Simulation summary

| compound | case | method | remark | result |
|---|---|---|---|---|
| substrate-free HfO2 film with a thickness of 6 cation layers, cut parallel to the (100) plane of the polar Pca21 crystal | polar axis along c, 2 H2O adsorbed on each surface per 25 Å² cell | LDA on r2SCAN+rVV10 geometries | not checked against measurements | energy with respect to the bulk monoclinic (P21/c) phase and isolated H2O at 0 K -78.1 meV per cation; parent-crystal ΔE vs. bulk monoclinic (P21/c) 48.6 meV per cation |
| CH3CH2CH2* dissociation to CH3CH2CH* + H* over the Ru/Si-terminated CsCl-type RuSi(110) slab | - | rev-vdW-DF2 | - | C-H bond length in the transition state (breaking bond) 1.61 Å; imaginary frequency of the transition state (magnitude, rigid slab) 766 cm⁻¹; net QTAIM charge on the adsorbate in the transition state -0.80 e; zero-point energy correction to the forward activation energy -0.13 eV |
| (Zn, Ti) co-doped layered hexagonal GaN with 12.5% Zn and 12.5% Ti on the cation sites, layers held flat | zero external stress, random alloy modelled by one Ga36Zn6Ti6N48 SQS | r2SCAN+rVV10 | not checked against measurements | energy referenced to the wurtzite polymorph 330.5 meV per formula unit |
| a-InGaZnO4 with an OH site density of 6.9 sites/nm² | bis(ethylcyclopentadienyl)ruthenium adsorbed on a full inhibitor layer of butanethiol (bound by BuSH + OH* → C4H9S* + H2O; 5.2 per nm²), less one molecule per cell,, 1.16 nm² of surface per supercell | transition-state theory on r2SCAN+rVV10 | not checked against measurements; one patch of a glass that a learned potential made; the slab has a lower form; with estimated vibrations | Arrhenius activation energy of molecular desorption at 250 °C 0.59 eV; log10 of the desorption prefactor of the molecularly adsorbed species in s⁻¹ at 250 °C 18.2; log10 k_des (k_des in s⁻¹) for desorption of the intact molecule at 150 °C 11.2; log10 k_des (k_des in s⁻¹) for desorption of the intact molecule at 250 °C 12.6 |